First-principles data

Within ωB97M-V//ωB97X-D3(BJ), gaseous PO2F (name: fluorodioxophosphorus) is found to have an oxygen 2p content of the orbital vacated by vertical electron removal of 93 %, a fluorine 2p content of the orbital vacated by vertical electron removal of 4 % and a root-mean-square radius of the orbital emptied on vertical ionisation of 1.6 Å.
Within ωB97M-V//ωB97X-D3(BJ), gaseous YCl2(OEt) (name: dichloro(ethoxo)yttrium) is found to have an oxygen 2p content of the orbital vacated by vertical electron removal of 62 %, a hydrogen 1s content of the orbital vacated by vertical electron removal of 16 %, a chlorine 3p content of the orbital vacated by vertical electron removal of 10 %, a carbon 2p content of the orbital vacated by vertical electron removal of 8 % and a root-mean-square radius of the orbital emptied on vertical ionisation of 1.8 Å.
gaseous Sc(OH)3 (name: trihydroxoscandium) was studied in ωB97M-V//ωB97X-D3(BJ), where its oxygen 2p content of the orbital vacated by vertical electron removal equals 99 % and its root-mean-square radius of the orbital emptied on vertical ionisation equals 2.1 Å.
Within ωB97M-V//ωB97X-D3(BJ), gaseous Ge(OMe)4 (name: tetramethoxygermane) is found to have an oxygen 2p content of the orbital vacated by vertical electron removal of 77 %, a hydrogen 1s content of the orbital vacated by vertical electron removal of 14 %, a carbon 2p content of the orbital vacated by vertical electron removal of 6 % and a root-mean-square radius of the orbital emptied on vertical ionisation of 2.0 Å.
Within ωB97M-V//ωB97X-D3(BJ), gaseous SnMe3(OCH2CF3) (name: trimethyl(2,2,2-trifluoroethoxo)tin) is found to have an oxygen 2p content of the orbital vacated by vertical electron removal of 47 %, a carbon 2p content of the orbital vacated by vertical electron removal of 36 %, a hydrogen 1s content of the orbital vacated by vertical electron removal of 5 % and a root-mean-square radius of the orbital emptied on vertical ionisation of 2.1 Å.
Within ωB97M-V//ωB97X-D3(BJ), gaseous AlO(OH) (name: hydroxooxoaluminium) is found to have an oxygen 2p content of the orbital vacated by vertical electron removal of 89 %, an aluminum 3p content of the orbital vacated by vertical electron removal of 9 % and a root-mean-square radius of the orbital emptied on vertical ionisation of 1.0 Å.
gaseous SiF3(OAc) (name: (acetato)trifluorosilane) was studied in ωB97M-V//ωB97X-D3(BJ), where its oxygen 2p content of the orbital vacated by vertical electron removal equals 86 %, its carbon 2p content of the orbital vacated by vertical electron removal equals 9 % and its root-mean-square radius of the orbital emptied on vertical ionisation equals 1.4 Å.
Within ωB97M-V//ωB97X-D3(BJ), gaseous GaMe2(OtBu) (name: (tert-butoxo)dimethylgallium) is found to have an oxygen 2p content of the orbital vacated by vertical electron removal of 50 %, a carbon 2p content of the orbital vacated by vertical electron removal of 37 %, a hydrogen 1s content of the orbital vacated by vertical electron removal of 4 % and a root-mean-square radius of the orbital emptied on vertical ionisation of 2.0 Å.